Simulation summary

crystal & space group & system & method & calculated E$_g$ [eV] \\
\hline
Si2CGe & R3m & (11-20) surface, 5.1 Å film & PBE+D3(BJ) & 0.00 \\